Calculated properties

Within HSE06, interstitial H near the interface of Si3N4 on the polar faces of GaN (1.8 Å into the amorphous Si3N4 from interface 2, the N face, (000-1), of GaN against Si3N4, bonded to 1 N at charge +1, bonded to 1 Si at charge -1, Fermi level at the VBM of GaN, against H2 molecules) (remark: one site in one model; the H stays a proton, with its electrons on the stack's own atoms; not checked against measurements) is found to have a formation energy for a defect charge of 0 of 0.31 eV.
Within LAK on r2SCAN geometries, a Zn atom (bonded to 4 O; 2.36 Å from the defect) at an O vacancy holding one H (charge +1; as H on metal; the missing O was bonded to 2 Ga and 1 Zn; nearest metals Ga at 1.8 Å, Ga at 2.0 Å, Zn at 2.7 Å, Zn at 2.9 Å and Zn at 3.2 Å) in amorphous InGaZnO<sub>4</sub> generated with a cooling rate of 3 K/ps (remark: such values missed their lab check; a learned potential made the glass) is found to have a C_Q (e²qQ/h) of ⁶⁷Zn of 34.8 MHz.